DFT results

formula & symmetry & system & theory & remark & result \\
\hline
K$_2$Mg$_2$PBi & P4mm, tetragonal & - & r²SCAN+D4 & doubtful & hole conductivity effective mass (directional harmonic mean) 0.524 mₑ \\
TiAg$_4$TeS$_3$ & Cm, monoclinic & - & DFT (PBEsol) & - & hole conductivity effective mass (directional harmonic mean) 1.000 mₑ; isotropic shear modulus μ (Hill approximation) 16.35 GPa; modulus of elasticity (Hill average) 44.46 GPa; largest normal-mode wavenumber at the simulation cell's Brillouin-zone center 406.2 cm-1; ΔH$_{mix}$ relative to Ag$_4$TiTe$_4$ (I$\bar{4}$2m) and Ag$_4$TiS$_4$ (I$\bar{4}$2m) 5.385 meV per atom; Poisson's ratio (Voigt–Reuss–Hill average) 0.359 \\
NbTaIn$_2$O$_8$ & P2, monoclinic & - & DFT-LDA & - & hole conductivity effective mass (directional harmonic mean) 1.909 mₑ \\
CdPbTe2 & R3m & - & r²SCAN+rVV10 & - & hole conductivity effective mass (directional harmonic mean) 0.523 mₑ \\
PbSrBa$_2$Se$_4$ & P2/m, monoclinic & - & MS2 & doubtful & hole conductivity effective mass (directional harmonic mean) 0.629 mₑ \\
NaCs$_3$Te & Pm$\bar{3}$m, cubic & - & mBJ & doubtful & hole conductivity effective mass (directional harmonic mean) 1.630 mₑ \\
Al$_2$MgCa$_2$Se$_6$ & P1, triclinic & - & rSCAN & - & hole conductivity effective mass (directional harmonic mean) 1.793 mₑ \\
CdZn2S3 & I-4m2 & +1.5% biaxial strain in the (001) plane & DFT-LDA & - & hole conductivity effective mass (directional harmonic mean) 0.325 mₑ; strain energy E$_s$ 2.240 meV per atom; mean biaxial stress (tension positive) 1.155 GPa \\
RhClI$_2$ & C2/m, monoclinic & - & optB88-vdW & - & hole conductivity effective mass (directional harmonic mean) 1.723 mₑ; isotropic shear modulus μ (Hill approximation) 9.18 GPa; modulus of elasticity (Hill average) 23.97 GPa; Poisson's ratio (Voigt–Reuss–Hill average) 0.306 \\
In$_2$Zn$_2$Ag$_2$TeSe$_5$ & P1, triclinic & - & r2SCAN meta-GGA & doubtful & hole conductivity effective mass (directional harmonic mean) 0.190 mₑ \\
InYOSe$_2$ & P4/nmm, tetragonal & - & HSE06 hybrid DFT & doubtful & hole conductivity effective mass (directional harmonic mean) 0.797 mₑ \\
RbPN$_2$ & Fd$\bar{3}$m, cubic & - & rVV10 & doubtful & hole conductivity effective mass (directional harmonic mean) 0.745 mₑ \\
Mg2HgZnTe4 & P-4m2 & - & BEEF-vdW & - & hole conductivity effective mass (directional harmonic mean) 0.244 mₑ; isotropic shear modulus μ (Hill approximation) 13.90 GPa; modulus of elasticity (Hill average) 36.69 GPa; elastic tensor component C$_{11}$ 56.70 GPa; elastic tensor component C$_{12}$ 17.04 GPa \\
Al$_2$InP$_2$As & P3m1, trigonal & - & WC & - & hole conductivity effective mass (directional harmonic mean) 0.246 mₑ \\
ZnCd$_3$Te$_4$ & Pmm2, orthorhombic & - & rSCAN & - & hole conductivity effective mass (directional harmonic mean) 0.217 mₑ \\
Zn$_4$CdSeTe$_4$ & R3m, rhombohedral & - & r2SCAN meta-GGA & - & hole conductivity effective mass (directional harmonic mean) 0.306 mₑ \\
In2Ga3N5 & I-4m2 & - & r2SCAN meta-GGA & doubtful & hole conductivity effective mass (directional harmonic mean) 0.253 mₑ \\
InLaS$_2$ & R$\bar{3}$m, rhombohedral & - & DFT (PBEsol) & - & hole conductivity effective mass (directional harmonic mean) 0.354 mₑ; isotropic shear modulus μ (Hill approximation) 20.60 GPa; modulus of elasticity (Hill average) 53.41 GPa; elastic tensor component C$_{11}$ 73.92 GPa; elastic tensor component C$_{12}$ 25.90 GPa \\
AlSiTe & R$\bar{3}$m, rhombohedral & - & r²SCAN+rVV10 & - & hole conductivity effective mass (directional harmonic mean) 0.348 mₑ \\
SnAlNaS$_4$ & I$\bar{4}$, tetragonal & - & HISS & doubtful & hole conductivity effective mass (directional harmonic mean) 1.101 mₑ \\
TlCdPCl6 & P312 & - & MGGAC & - & hole conductivity effective mass (directional harmonic mean) 1.036 mₑ \\
HfBi$_2$CdO$_6$ & R3, rhombohedral & - & r2SCAN meta-GGA & doubtful & hole conductivity effective mass (directional harmonic mean) 1.898 mₑ \\
Zn$_2$CdMgTe$_4$ & P3m1, trigonal & - & r2SCAN meta-GGA & - & hole conductivity effective mass (directional harmonic mean) 0.334 mₑ \\
HgPSeS$_2$ & C2/m, monoclinic & - & r²SCAN+D3(BJ) & - & hole conductivity effective mass (directional harmonic mean) 0.763 mₑ \\
Ba3SrC8 & C2 & - & TASK & doubtful & hole conductivity effective mass (directional harmonic mean) 5.368 mₑ \\
Cd4MgTe5 & Imm2 & - & DFT (PBEsol) & - & hole conductivity effective mass (directional harmonic mean) 0.217 mₑ; isotropic shear modulus μ (Hill approximation) 13.53 GPa; modulus of elasticity (Hill average) 36.48 GPa; Poisson's ratio (Voigt–Reuss–Hill average) 0.348; polycrystalline P-wave velocity 3.273 km/s \\
ZrCd$_6$O$_8$ & Fm$\bar{3}$m, cubic & - & r2SCAN meta-GGA & - & hole conductivity effective mass (directional harmonic mean) 0.862 mₑ \\
Ba2FeH6 & Fm-3m & - & r2SCAN meta-GGA & - & hole conductivity effective mass (directional harmonic mean) 7.233 mₑ \\
ZrP2O6F2 & P-3m1 & - & r²SCAN+D3(BJ) & doubtful & hole conductivity effective mass (directional harmonic mean) 2.215 mₑ \\
zinc silicon nitride & R$\bar{3}$m, rhombohedral & +0.8% [0001] uniaxial strain & DFT (PBEsol) & - & hole conductivity effective mass (directional harmonic mean) 0.665 mₑ; strain energy E$_s$ 0.754 meV per atom; longitudinal stress in uniaxial tension (+) or compression (−) 3.707 GPa \\
Li2LaInO4 & I-42m & - & PBEsol+D3(BJ) & doubtful & hole conductivity effective mass (directional harmonic mean) 2.905 mₑ \\
HfZr$_2$S$_2$Se$_4$ & P3m1, trigonal & - & r²SCAN+rVV10 & - & hole conductivity effective mass (directional harmonic mean) 0.289 mₑ \\